Task: estimate the DFT-PBEsol result for Ni2MnSi in P42/mmc (remark: not the ground state).
Answer: spin polarisation near the Fermi level -31.35 %, largest spin moment on one atom 3.178 μB and energy relative to the Fm-3m order 93.53 meV/atom